Task: estimate the r2SCAN meta-GGA result for NbPdCu4 [F-43m].
Answer: resistivity ρ at 300 K 49.2 μΩ-cm

Task: estimate the HSE06 hybrid DFT result for rock-salt ScS [Fm-3m] (-0.75% uniaxial strain along [001]) (remark: without LO-TO splitting).
Answer: top zone-centre optical mode 344 1/cm

Q: What does LDA (VWN) give for θ-TaN?
A: The near-Fermi-level density of states (DOS, window half-width ≈ 0.2 eV) is 0.037 states/eV per atom.

Q: What does PBEsol+DMFT give for PtRhIn2 [P4/mmm]?
A: The largest long-lived d-shell local moment in the paramagnetic state is 0.070 μB, the max. d-shell μ_inst is 1.138 μB and the mass enhancement m*/m is 1.067.

Task: estimate the GGA-PBEsol result for RbNaPtC2 [P3m1].
Answer: elastic tensor component C33 375.3 GPa, elastic tensor component C44 3.86 GPa and polycrystalline Poisson's ratio ν (Hill average) 0.331

Task: estimate the GGA-PBEsol result for Zn2SbBr [P-4m2] (remark: doubtful).
Answer: static k value 15.7

Task: estimate the r2SCAN meta-GGA result for Sc2Zr2CoNiZn2 [I4mm] (at 4 GPa) (remark: doubtful: the average over energy may be far from the value at the Fermi level itself, and can even change the other way).
Answer: near-Fermi-level density of states (DOS, window half-width ≈ 0.2 eV) 0.756 states/eV per atom

Q: What does DD-RSH-CAM give for CdRh2O4 [Fd-3m]?
A: The calculated band gap is 3.62 eV.